Formula & Symmetry & System & Theory & Remark & Result \\
\hline
aluminum cluster containing 6 atoms, supported on cobalt(0001) & - & lowest-energy structure found, unreacted with the surface & r2SCAN+rVV10 & this method missed its lab check; a larger cell may hold a lower, longer shape; the program warned about an electronic state & detachment energy of one atom to an isolated adatom 0.49 eV \\
polar dissociation of an isolated ZrF$_4$ molecule to ZrF$_3$⁺ and F⁻ by electron impact & - & - & r2SCAN-D4//ωB97X-D3(BJ) & not checked against measurements & 0 K thermochemical threshold energy 11.28 eV \\
the gas-phase dissociative electron attachment e⁻ + SnMe2(OMe)2 → SnMe(OMe)2⁻ + CH3 & - & - & ωB97M-V//ωB97X-D3(BJ) & not checked against measurements & 0 K thermochemical threshold energy 0.46 eV \\
alpha-alumina & R$\bar{3}$c & C substituting for O, 1 × 10²⁰ cm⁻³ defects in the -1 charge state, 1 unpaired electron each, excluding scattering by free carriers & HSE06 (partly with r2SCAN force constants) + T-matrix and Boltzmann transport & the same calculation in r2SCAN missed its lab check on dopants that give free carriers; the defect's scattering is probably a little low; leaves out scattering by the defect's spin or reorientation & 300 K lattice thermal conductivity k$_{⊥c}$ 34.3 W/(m·K); lattice thermal conductivity along the c axis at 300 K 35.9 W/(m·K) \\
amorphous Ga-Zn oxide (Ga:Zn = 5:1) & - & Ga atom (bonded to 4 O; 2.90 Å from the defect) at interstitial H (charge -1; as H on metal; nearest metals Ga at 1.7 Å, Ga at 2.0 Å, Ga at 2.2 Å, Ga at 2.7 Å and Ga at 2.9 Å) & r2SCAN meta-GGA & not checked against measurements; a learned potential made the glass; usually not the lowest form at this charge; without the cell's charged background, about 0.2 eV higher per unit of positive charge; with the core hole its sign may differ & initial-state Ga 1s core-level shift (CLS) from the mean Ga binding energy in the defect-free film -0.07 eV; initial-state ΔBE(Ga 1s) vs. the same atom without the defect -0.01 eV \\
In-Zn-O in the amorphous phase (In:Zn at. ratio 1:3) & - & O vacancy (charge +1; the missing O was bonded to 2 In and 2 Zn; nearest metals In at 2.0 Å, Zn at 2.4 Å, In at 2.5 Å, Zn at 2.7 Å and Zn at 2.8 Å) & r2SCAN meta-GGA & not checked against measurements; a learned potential made the glass; it may ionize in a larger cell; this form is never the stable one in HSE06 & standard deviation σ of the entire In, Ga and H hyperfine pattern in ESR 204.2 mT; rms EPR linewidth ΔB$_{rms}$ (whole pattern, In, Ga and H hyperfine structure, top-contributing nucleus left out) 28.0 mT; spin participation number divided by the number of atoms in the cell (N ≈ 150) 0.089 \\
gas-phase dissociation In(NEtMe)2⁻ → In(NEtMe)⁻ + NEtMe & - & - & ωB97M-V//ωB97X-D3(BJ) & not checked against measurements & D(0 K) 2.53 eV \\
C$_2$H$_4$(ads) → CH$_2$CH(ads) + H(ads) on the Rh(111) surface & - & - & optB88-vdW//rev-vdW-DF2 & the same calculation in rev-vdW-DF2 missed its lab check & energy barrier for the surface reaction from the adsorbed initial state 0.56 eV; TS energy vs. gas-phase reactant -0.67 eV \\